[r2SCAN+rVV10//rev-vdW-DF2] Hhfac adsorbed on Al/Cu-terminated η2-CuAl(001) (axes b < c < a), Hhfac: hexafluoroacetylacetone (enol) (remark: the same calculation in rev-vdW-DF2 missed its lab check): adsorption energy (negative if bound) = -3.23 eV, formation energy (against H2O(g), CH4(g), HF(g) and H2(g)) = 7.34 eV
[r2SCAN on r2SCAN+rVV10 geometries] α-cristobalite SiO2(101) slab with single (Q3) silanols at a coverage of 4.9 nm⁻², C atom (in C6H16O4V; bonded to 3 H and C; one of 4 alike) of the adsorbed product of the step O-VO(OiPr)2* + H2O → O-V(OH)2(OiPr)2* (earlier: VO(OiPr)3 binds at O-H and loses OiPr as iPrOH), θ = 0.61 nm⁻² (remark: the product may have lower forms): Bader charge of C (ground state) = 0.03 e, Bader charge of C (with the core hole, counting its charge) = -1.10 e, adsorbate's gain of Bader electrons with the core hole (which overstates the charge transfer) = 0.07, range of the initial-state C 1s shifts over the like atoms (highest less lowest) = 0.17 eV
[LDA on r2SCAN+rVV10 geometries] isolated slab with 6 metal-atom layers built from bulk ferroelectric Pca21 Hf0.5Zr0.5O2 in the (001) orientation, c as polar axis, alternating Hf and Zr planes, 1×2 cell, positive face terminated by 2 OH⁻ and negative face by 2 H⁺, 2 Nd for Hf with 1 O vacancy per cell of 53 Å², dopants in the outermost cation layer on the positive side (remark: not checked against measurements; includes a lasting rearrangement of the host; sensitive to the arrangement of H): change on doping in the vacuum-level step (polarization's positive face minus polarization's negative face) = -0.37 eV
[PBEsol on HSE06 geometries] baddeleyite (zirconium(IV) oxide), pair made of a substitutional magnesium impurity at the zirconium site and a substitutional nitrogen impurity at the oxygen site, charge +2, spin 1/2, on the O site with 3 Zr at a mean 2.09 Å, about C1 symmetry, nucleus: O with 1 N at 1.36 Å and 2 Zr at 2.17 to 2.28 Å, 1.36 Å from the atom with the most spin: isotropic ¹⁷O hyperfine coupling a = -4.32 MHz, axial ¹⁷O hyperfine coupling b (A∥ = a + 2b) = -22.8 MHz, quadrupole coupling eQVzz/h of ¹⁷O = -10.8 MHz, net spin on the atom (in its Voronoi cell) = 0.137 electrons
[optB88-vdW on rev-vdW-DF2 geometries] bare Pd(111), ordered monolayer of the amine C10H6F17N (R-NH2 → RNH2*, R = 1H,1H,2H,2H-perfluorodecyl), 3.81 molecules per nm², 1 per cell (remark: not checked against measurements; r2SCAN+rVV10's magnetism here may be an artefact): reaction energy per molecule (from the uncoated surface and the gas, negative if favourable) = -2.13 eV
[RPBE ΔSCF on r2SCAN+rVV10 geometries] bare W(110), Ti atom (in Cl2Ti; bonded to 2 Cl, and to 4 W of the surface) of the adsorbed product of the step TiCl3* → TiCl2* + Cl* (earlier: TiCl4 dissociates at its bond to Cl), coverage 0.88 per nm² (remark: not checked against measurements; the product may have lower forms; less sure for a transition metal in a compound): core-level Ti 2p3/2 binding-energy shift (relative to Ti bonded to 4 Cl in gaseous TiCl4, after adding the adsorbate-free surface's work function) = -5.96 eV
[DFT-HSE06] an O vacancy with added 2 H near the interface of GeO2 on Ge(001), 0.4 Å into the amorphous GeO2 from interface 1 (remark: one site in one model): net spin moment (charge state 0) = 0.00 μB
[PBEsol ΔSCF on r2SCAN+rVV10 geometries] uncovered (111) face of copper, surface Cu atom (bonded to 9 Cu, and to W of the adsorbate; 0.1 Å below the adsorbate-free surface's top heavy atom; one of 2 alike) beside the adsorbed product of the step W(CO)5* → W(CO)4* + CO* (earlier: W(CO)6 dissociates at its bond to CO), θ = 1.14 nm⁻² (remark: its lab check passed, but had no case like this; the product may have lower forms): core-level Cu 2p3/2 binding energy (from the Fermi level, calibrated to one measured line) = 932.72 eV, core-level Cu 2p3/2 binding-energy shift (relative to the substrate's own line) = -0.09 eV
[optB88-vdW//rev-vdW-DF2] reaction Ru(cymene)(chd)* + O* → Ru(cymene)* + cyclo[CH(O)CH2CH2CHCHCH]* on Ru(10-15), chd: 1,3-cyclohexadiene, cymene: p-cymene (remark: the same calculation in rev-vdW-DF2 missed its lab check; an adsorbate's ring lies on the surface, and has nearly left its metal; the barrier may be far too high, as the path may not begin at the reactant's lowest pose; only an estimate, as no saddle converged): activation barrier from the separately adsorbed reactants = 1.45 eV
[DFT-r2SCAN] normal Si–Si bond in the vicinity of the Si0.75Ge0.25(001)/SiO2 interface (Si0.75Ge0.25 at the in-plane lattice constant of Si), Si0.75Ge0.25 side of interface 1, d = 1.6 Å (remark: one site in one model; shallow levels aren't counted): stable charge across the gap of Si0.75Ge0.25 = 0.00 e
[ωB97M-V//r2SCAN+rVV10] CF2 adsorbed on bare amorphous HfO2, coverage 0.84 per nm², reacted: split into CF (on Hf and O) and F (on Hf), 1 C-F bond opened (remark: not checked against measurements; one small patch, and a learned potential made the glass; other products may be lower): reactive adsorption energy from the gas (negative if exothermic) = -3.94 eV
[HISS] hafnium zirconate (Pc, No. 7), pair made of a substitutional aluminum impurity at the zirconium site and hydrogen at an interstitial site, total magnetization (μB): 1 for q = +1, 0 for q = 0 (remark: the same atoms are lower as another defect; such values missed their lab check): effective phonon energy (charge +1, along the +1/0 configuration coordinate) = 32 meV, relaxation energy (charge 0, from the geometry of charge +1) = 1.57 eV, Huang Rhys factor (charge 0, from the geometry of charge +1) = 40, effective phonon energy (charge 0, along the +1/0 configuration coordinate) = 35 meV, emission width at 0 K (electron capture at charge +1) = 0.60 eV